With HSE06, we obtain for Hf replacing Sr (Hf_Sr) in tetragonal SrRuO3 (I4/mcm) (sublattice concentration 1/8) (remark: doubtful: it includes the strain energy of another functional's geometry) a substitution energy of -1.2 eV.
Calculations on a neutral B interstitial in Ca2Au3Zn4Sn (P-4m2) (30-atom cell) with BEEF-vdW yield a D(E) averaged from about 0.4 eV below to about 0.4 eV above E_F of 0.398 states/eV per atom.
With LDA, we obtain for NbSe2Br2 (C2/m) (remark: doubtful) an effective mass of electrons of 0.58 m₀.
Calculations on Sn substituting for Si in BaCuAlSi2 (I-4m2) (1 in 10) with LDA (remark: doubtful: it includes the strain energy of another functional's geometry) yield a substitution energy of 0.1 eV.
Calculations on Sn replacing Bi (Sn_Bi) in Cu2BiO4 (C2/c) (sublattice concentration 1/4) with PBEsol (remark: doubtful: it relaxed to a cell whose proportions differ from the given one's by over 8%) yield a substitution energy of -0.8 eV.
Calculations on Sr replacing Ba (Sr_Ba) in BaLa2O4 (Fd-3m) (sublattice concentration 1/4) with DD-r²SCANH yield a computed largest spacing between adjacent energy levels near the Fermi level of 6.043 eV and a computed energy gap between occupied and unoccupied states of 6.043 eV.
With PBEsol, we obtain for N substituting for B (site 2 of 3) in HfFeB4 (Cmmm) (1 in 16) a D(E) averaged from about 0.4 eV below to about 0.4 eV above E_F of 0.372 states/eV per atom.
Calculations on Nb replacing W (Nb_W) in WMo2VTe8 (P-6m2) (sublattice concentration 1/4) with MACE-MPA-0 (machine-learned potential) (remark: doubtful: it includes the strain energy of another functional's geometry) yield a substitution energy of -0.9 eV.
Calculations on the neutral Al vacancy (V_Al) (8-fold site) in Y3Ru2Al9 (Immm) (28-atom supercell) with BLYP (remark: doubtful: the average over energy may be far from the value at the Fermi level itself, and can even change the other way) yield a D(E) averaged from about 0.4 eV below to about 0.4 eV above E_F of 0.533 states/eV per atom.
With HSE06, we obtain for a neutral Mn vacancy in NaMnCl3 (R-3) (30-atom cell) (remark: doubtful) a computed largest spacing between adjacent energy levels near the Fermi level of 1.575 eV.
Calculations on Ba2Ta5Nb3O12 (Fmmm) with SevenNet-l3i5 (machine-learned potential) yield a formation energy of -2.4 eV/atom.
With r²SCAN, we obtain for a neutral Al vacancy in Mg5PdAl (P4/mmm) (56-atom cell) an average outward relaxation of the first-neighbor shell around the defect of 0.041 Å and a largest atomic shift in the host crystal of 0.190 Å.
With HSE06, we obtain for a CdTiTeO6(11-20) slab (P312) (10.3 Å thick film) an IP of 8.6 eV.
With HSE06, we obtain for Lu2MoWN6 (R3) a mean atomic volume of 12 Å³ per atom.
Calculations on a pyrite-type SiN2(110) slab (4.7 Å thick film) with HSE06 yield a surface energy σ of 4.9 J/m^2.
Calculations on a Ba2Pt4InSn(10-10) slab (P-3m1) (8.0 Å thick film) with r²SCAN+SOC (remark: doubtful) yield a D(E) averaged from about 0.2 eV below to about 0.2 eV above E_F of 0.381 states/eV per atom.
With HSE06, we obtain for a KRhSe2(11-20) slab (P-3m1) (9.6 Å thick film) an electron affinity χ of 3.1 eV.
With PBEsol+DMFT, we obtain for PdCuSn (P4/nmm) a largest screened d-shell local moment in the paramagnetic phase of 0.014 Bohr magnetons, a highest instantaneous on-site magnetic moment of the d electrons of 0.676 Bohr magnetons and a quasiparticle mass renormalization of 1.008.
Calculations on S substituting for O (site 3 of 3) in KLaTi2O6 (Amm2) (1 in 24) with evGW@r²SCAN yield a computed largest spacing between adjacent energy levels near the Fermi level of 4.218 eV and a computed energy gap between occupied and unoccupied states of 4.218 eV.
With r²SCAN, we obtain for CoAu5In4 (Cm) a mean atomic volume of 20 Å³ per atom.
Calculations on Cd replacing Ca (Cd_Ca) in Ba2CaBiO6 (R-3) (sublattice concentration 1/4) with r²SCAN yield a substitution energy of 4.1 eV.
With r²SCAN+D4, we obtain for Ca3Zn4 (Immm) a D(E) averaged from about 0.4 eV below to about 0.4 eV above E_F of 0.644 states/eV per atom.
Calculations on Ca3PClBr2 (P4/mmm) with HSE06 yield a computed band gap E_g of 2.6 eV.
Calculations on BaSrBi2O5 (Pnma) with r²SCAN yield a mean atomic volume of 21 Å³ per atom.
With HSE06, we obtain for a Pt3Pd2(110) slab (I4/mmm) (3.9 Å thick film) a WF of 5.5 eV.
With PBEsol, we obtain for a (010)-cut slab of MnIr5 (thickness t ≈ 11 Å) a WF of 5.4 eV.
With WC, we obtain for a TiIr(010) slab (Cmcm) (12.2 Å thick film) (remark: doubtful: it includes the strain energy of another functional's geometry) a surface energy σ of 2.7 J/m^2.
Calculations on neutral Bi on the In site (Bi_In) (4-fold site) in Au2In2SnBi (R3m) (relative to the pure elements, supercell of 24 atoms) with HSE06 (remark: doubtful: it includes the strain energy of another functional's geometry) yield a formation enthalpy of 0.7 eV.
Calculations on Cd5Hg2Te7 (Cm) with HISS yield a computed largest spacing between adjacent energy levels near the Fermi level of 1.107 eV and a computed energy gap between occupied and unoccupied states of 1.107 eV.
Calculations on FeC6Sn2N6 (P-3) with LDA yield a computed band gap E_g of 3.4 eV.
Calculations on a WRh(110) slab (P4/mmm) (9.7 Å thick film) with MS-PBEl yield a WF of 4.5 eV.
With PBEsol, we obtain for Mo replacing Zr (Mo_Zr) in Zr2MnIr2NiAl2 (P-4m2) (sublattice concentration 1/8) a substitution energy of 1.4 eV.